compound	symmetry	theory	DOS within ~0.2 eV of E<sub>F</sub> [states/eV per atom]	G<sub>VRH</sub> [GPa]	VRH-averaged elastic modulus E [GPa]	elastic stiffness coefficient c<sub>11</sub> [GPa]	elastic stiffness coefficient c<sub>12</sub> [GPa]	elastic stiffness coefficient c<sub>13</sub> [GPa]
intermetallic WRu<sub>3</sub>Al<sub>2</sub>	P4/mmm, tetragonal	HISS	0.241	142.4	361.6	420.2	180.4	170.2